TiZrSnS6 in R3 | BEEF-vdW | calculated lowest direct band-gap energy E_dir 1.048 eV
C18H10Cl2 in P-1, at 4 gigapascals | GW (G0W0@PBE) | calculated lowest direct band-gap energy E_dir 2.110 eV
CO2 in P42/mnm | DSH | calculated lowest direct band-gap energy E_dir 12.56 eV
CdPb4S3Se2 in I4/mmm | HSE06 hybrid DFT | calculated lowest direct band-gap energy E_dir 1.370 eV
BaGa4O7 in Pmn21, +0.5% biaxial strain in the (001) plane | GGA-PBEsol | calculated lowest direct band-gap energy E_dir 2.777 eV
ScGe2BiTe5 in P3m1, (0001) biaxial strain, ε = -2% | evGW0@r2SCAN | calculated lowest direct band-gap energy E_dir 0.907 eV
GeSi2 in P-3m1 | HSE06 hybrid DFT | calculated lowest direct band-gap energy E_dir 1.170 eV
Mg6SnO8 in Fm-3m, (001) biaxial strain, ε = -0.75% | LAK | calculated lowest direct band-gap energy E_dir 4.985 eV